{"compound": "Pt4Cu3Al", "space_group": "C2/m, monoclinic", "method": "r²SCAN", "theoretical band gap Eg [eV]": 0.0}
{"compound": "MgLa2IrO6", "system": "(010) thin film, with a thickness of about 8 Å", "method": "HSE06", "total magnetic moment per atom [Bohr magnetons per atom]": 0.1}
{"compound": "CrFeCoGa", "space_group": "F-43m", "system": "(110) surface, 6.0 Å film", "method": "MACE-MPA-0 (machine-learned potential)", "surface formation energy [J/m^2]": 1.9}
{"compound": "Zr2ZnC", "space_group": "Cmcm, orthorhombic", "method": "BEEF-vdW", "density of electronic states g(E) within roughly 0.2 eV on either side of the Fermi level [states/eV per atom]": 0.471}
{"compound": "SrAg3Ga", "space_group": "I4mm, tetragonal", "system": "(100) surface plane, 9.4 Å thick film", "method": "MACE-MPA-0 (machine-learned potential)", "surface formation energy [J/m^2]": 0.6}
{"compound": "YRh2Zn4", "space_group": "P4_2/mnm, tetragonal", "system": "(100) surface plane, 11.0 Å thick film", "method": "HSE06", "work function [eV]": 4.0}
{"compound": "cubic perovskite BaMoO3", "space_group": "Pm-3m", "method": "PBEsol", "density of electronic states g(E) within roughly 0.4 eV on either side of the Fermi level [states/eV per atom]": 0.366}
{"compound": "orthorhombic LaTiO3", "system": "Se(O) defect (4-fold site), 1/24 substitution", "method": "r²SCAN+D3(BJ)-ATM", "remark": "doubtful: it includes the strain energy of another functional's geometry", "energy of substitution [eV]": 5.5}
{"compound": "TiAl", "space_group": "R-3m, rhombohedral", "system": "(10-11) surface plane, 10.0 Å thick film", "method": "r²SCAN", "average nearest-neighbor distance ⟨dNN⟩ [Å]": 2.727, "extent of the slab's atomic coordinates along the surface normal [Å]": 8.619, "minimum distance between any two atoms [Å]": 2.658}
{"compound": "Sc2HfSiO7", "space_group": "Cm, monoclinic", "system": "Se(O) defect (site 3 of 5), with 14.3% selenium", "method": "r²SCAN", "theoretical largest spacing between adjacent energy levels near the Fermi level [eV]": 3.626, "theoretical HOMO-LUMO energy gap ΔEHL [eV]": 3.626}
{"compound": "Y4Zn3In", "space_group": "R-3m, rhombohedral", "system": "Al(In) defect, 1/4 substitution", "method": "HSE06", "density of electronic states g(E) within roughly 0.4 eV on either side of the Fermi level [states/eV per atom]": 0.582}
{"compound": "CsCl-type LuCd", "space_group": "Pm-3m, cubic", "system": "(110) surface plane, 10.2 Å thick film", "method": "rev-vdW-DF2", "remark": "doubtful: it includes the strain energy of another functional's geometry", "surface formation energy [J/m^2]": 1.2}
{"compound": "TiMnIrZn", "space_group": "F-43m", "system": "(110) surface, 4.2 Å film", "method": "r²SCAN", "remark": "doubtful", "total magnetic moment per atom [Bohr magnetons per atom]": 0.7}
{"compound": "ScBN2", "space_group": "C2/m", "method": "r²SCAN+rVV10", "remark": "doubtful: it includes the strain energy of another functional's geometry", "ΔEf [eV/atom]": -1.4}
{"compound": "B2 KF", "method": "PBEsol", "theoretical largest spacing between adjacent energy levels near the Fermi level [eV]": 6.624, "theoretical HOMO-LUMO energy gap ΔEHL [eV]": 6.624, "measured": "KF (NaCl structure, Fm-3m): band gap 10.72 eV"}
{"compound": "Y4Ni2Ru2Ga", "space_group": "Cm, monoclinic", "method": "MACE-MPA-0 (machine-learned potential)", "compression modulus [GPa]": 90}
{"compound": "MgBiS2Br", "system": "(100) thin film, ca. 13 Å thick, in the ordered crystal's own setting, outermost Bi sites occupied by La", "method": "GW (G0W0@PBEsol)", "theoretical lowest direct band-gap energy E_dir [eV]": 3.147}
{"compound": "CaMnAsH", "space_group": "P4/nmm", "system": "(100) surface, 3.8 Å film", "method": "PBEsol+SOC", "maximum spin magnetic moment on a single atom [μB]": 3.036, "maximum on-site orbital magnetic moment (absolute value) [μB]": 0.030}
{"compound": "Zr2Ni2GaSb", "space_group": "I-42d, tetragonal", "method": "r²SCAN+rVV10", "ΔEf [eV/atom]": -0.8}
{"compound": "Sc2C", "space_group": "P-3m1, trigonal", "system": "Au(Sc) defect, 1/18 substitution", "method": "rev-vdW-DF2", "density of electronic states g(E) within roughly 0.4 eV on either side of the Fermi level [states/eV per atom]": 0.762}
{"compound": "InBiS", "space_group": "C2/m, monoclinic", "system": "2D form, number of layers: 3", "method": "r²SCAN+D3(BJ)+SOC", "electron affinity χ [eV]": 3.9}
{"compound": "ZrNbFe2P2", "space_group": "Pmn2_1, orthorhombic", "method": "WC", "density of electronic states g(E) within roughly 0.4 eV on either side of the Fermi level [states/eV per atom]": 0.664}
{"compound": "Ti3Ga", "space_group": "Pm-3m, cubic", "system": "(111) surface plane, 13.7 Å thick film", "method": "PET-MAD-S 1.6 (machine-learned potential)", "surface formation energy [J/m^2]": 2.0}
{"compound": "CuTeSe", "space_group": "P2_13, cubic", "system": "(001) surface plane, 9.4 Å thick film", "method": "LDA", "density of electronic states g(E) within roughly 0.2 eV on either side of the Fermi level [states/eV per atom]": 0.650}
{"compound": "Ti4Nb4Rh", "space_group": "I4/mmm, tetragonal", "system": "(100) surface plane, 9.6 Å thick film", "method": "r²SCAN+D3(BJ)", "work function [eV]": 3.4}
{"compound": "Ti2MoC2Si", "space_group": "P6_3mc, hexagonal", "system": "Zr(Ti) defect (3-fold site), 1/16 substitution", "method": "r²SCAN", "lattice parameter a [Å]": 3.084, "unit cell dimension c [Å]": 17.45, "mean dopant–neighbour distance over the 3 closest atoms [Å]": 2.226, "volume change per atom [%]": 1.098}
{"compound": "PbSe2", "space_group": "I4/mcm, tetragonal", "method": "HISS+SOC", "theoretical band gap Eg [eV]": 0.2}
{"compound": "IrCo2NiGa4", "space_group": "R-3m, rhombohedral", "system": "(11-20) surface plane, 6.2 Å thick film", "method": "r²SCAN", "surface formation energy [J/m^2]": 1.4}
{"compound": "Ga2NP", "space_group": "P1, triclinic", "system": "Se(P) defect (site 2 of 2), 1/8 substitution", "method": "HSE06", "remark": "doubtful: it includes the strain energy of another functional's geometry", "energy of substitution [eV]": 0.7}
{"compound": "TmTl", "system": "(110) thin film, around 11 angstroms thick, outermost thallium swapped out for mercury", "method": "HSE12s", "total magnetic moment per atom [Bohr magnetons per atom]": 0.9}
{"compound": "Bi2Sb2S3Se3", "space_group": "Pmc21", "method": "HSE06+D3(BJ)", "theoretical lowest direct band-gap energy E_dir [eV]": 1.574, "hole effective mass (harmonic mean over directions) [m₀]": 0.692}
{"compound": "Ta3Mo", "space_group": "Pmma, orthorhombic", "system": "(100) surface plane, 4.6 Å thick film", "method": "PBEsol", "surface formation energy [J/m^2]": 2.8}